With PBE, we obtain for GeNi2SiYb (I4mm) (+4.5% shear strain between [100] and [001]) (remark: doubtful) a density of states within about 0.2 eV of the Fermi energy of 0.609 states/eV per atom.

With LDA, we obtain for RuNbC2 (P-6m2) (at 6 GPa) a density of states within about 0.2 eV of the Fermi energy of 0.822 states/eV per atom and an avg. Fermi velocity v_F of 2.667 10⁵ m/s.

With PBE, we obtain for CoFeNiPt (Pmm2) (+0.8% uniaxial strain along [010]) a density of states within about 0.2 eV of the Fermi energy of 0.992 states/eV per atom, an avg. Fermi velocity v_F of 2.830 10⁵ m/s, a spin polarization around the Fermi energy of -61.27 % and a largest on-site spin moment of 2.756 μB.

Calculations on C2SiTa (P3m1) with PBEsol yield a density of states within about 0.2 eV of the Fermi energy of 0.216 states/eV per atom, a shear modulus (VRH average) of 87.00 GPa, a Hill-averaged Young's modulus of 229.8 GPa, a c11 of 380.2 GPa, a c12 of 116.8 GPa and a c13 of 130.1 GPa.

Calculations on MgBNi3 (Pm-3m) with revTPSS yield a density of states within about 0.2 eV of the Fermi energy of 0.740 states/eV per atom.

Calculations on RuO2 (P42/mnm) (+1% biaxial strain in the (001) plane) with PBEsol yield a density of states within about 0.2 eV of the Fermi energy of 0.604 states/eV per atom, an E(ε) − E(0) of 2.491 meV atom⁻¹ and a ⟨σ_∥⟩ (tension positive) of 4.046 GPa.

With PBEsol, we obtain for CsCl-type InLa a density of states within about 0.2 eV of the Fermi energy of 0.595 states/eV per atom, an avg. Fermi velocity v_F of 3.312 10⁵ m/s, a shear modulus (VRH average) of 21.97 GPa, a Hill-averaged Young's modulus of 58.04 GPa, a c11 of 65.20 GPa and a c12 of 48.54 GPa.

Calculations on N4Nb2TaZr (P3m1) with r2SCAN yield a density of states within about 0.2 eV of the Fermi energy of 0.215 states/eV per atom.

With LDA, we obtain for Sb5Sn (R32) (on the lattice of Au5Sn) a density of states within about 0.2 eV of the Fermi energy of 0.452 states/eV per atom.

Calculations on TiTaGe2Si2 (F222) with r2SCAN yield a density of states within about 0.2 eV of the Fermi energy of 0.270 states/eV per atom.

With PBE, we obtain for GeNiPt3Si3 (Pm) (at 2.5 GPa) a density of states within about 0.2 eV of the Fermi energy of 0.274 states/eV per atom.

With GFN1-xTB (tight binding), we obtain for CSi5 (I-4m2) (-2% uniaxial strain along [001]) a density of states within about 0.2 eV of the Fermi energy of 0.056 states/eV per atom, an E(ε) − E(0) of 2.456 meV atom⁻¹ and an axial stress under uniaxial loading (tensile positive) of -2.190 GPa.

With vdW-DF2, we obtain for C3Nb2W (P-3m1) (+2% biaxial strain in the (0001) plane) a density of states within about 0.2 eV of the Fermi energy of 0.433 states/eV per atom.

Calculations on Ga2MnNi (Fm-3m) with PBEsol (remark: doubtful) yield a density of states within about 0.2 eV of the Fermi energy of 0.587 states/eV per atom.

Calculations on B2NSb (P-4m2) with r2SCAN yield a density of states within about 0.2 eV of the Fermi energy of 0.348 states/eV per atom and an avg. Fermi velocity v_F of 6.165 10⁵ m/s.

Calculations on ordered PtGe0.5Si0.5 (Pmc21) with PBE yield a density of states within about 0.2 eV of the Fermi energy of 0.233 states/eV per atom.

With rSCAN, we obtain for CsCl-type RuZr (at 12 GPa) a density of states within about 0.2 eV of the Fermi energy of 0.261 states/eV per atom, an avg. Fermi velocity v_F of 7.229 10⁵ m/s, an isotropically averaged Drude plasma energy of 5.276 eV and an orientationally averaged ρλ figure of merit of 14.96 10⁻¹⁶ Ω m².

With r2SCAN, we obtain for ZrPt2NiGe4 (Pm) (+2% uniaxial strain along [010], other dimensions held) a density of states within about 0.2 eV of the Fermi energy of 0.466 states/eV per atom.

Calculations on NiTi (P-6m2) with PBE yield a density of states within about 0.2 eV of the Fermi energy of 1.462 states/eV per atom and an avg. Fermi velocity v_F of 1.977 10⁵ m/s.

With r2SCAN, we obtain for Ni2SbTi (P63/mmc) a density of states within about 0.2 eV of the Fermi energy of 0.683 states/eV per atom.

Calculations on ordered Zr0.5Ti0.5N (R-3m) with PBEsol yield a density of states within about 0.2 eV of the Fermi energy of 0.387 states/eV per atom, an avg. Fermi velocity v_F of 6.879 10⁵ m/s and an energy per atom referenced to the C2/m structure of -15.99 meV atom⁻¹.

Calculations on Ag2In4Sn (I4mm) (+2.4% biaxial strain in the (100) plane, other dimensions held) with PBE yield a density of states within about 0.2 eV of the Fermi energy of 0.453 states/eV per atom.

With PBE, we obtain for C5Ta4V (R-3m) a density of states within about 0.2 eV of the Fermi energy of 0.384 states/eV per atom.

With PBEsol, we obtain for FeNi6Pt (P4/mmm) (+0.5% biaxial strain in the (110) plane) a density of states within about 0.2 eV of the Fermi energy of 1.254 states/eV per atom, a spin polarization around the Fermi energy of -62.29 %, a largest on-site spin moment of 2.818 μB, an E(ε) − E(0) of 0.696 meV atom⁻¹ and a ⟨σ_∥⟩ (tension positive) of 2.182 GPa.